When ordered Ba1.5Sr0.5S3 [Imm2, No. 44] is calculated with rSCAN (remark: doubtful: it includes the strain energy of another functional's geometry), the Ba2S3–Sr2S3 mixing energy (I41md endmembers as reference) is 4.588 meV atom⁻¹.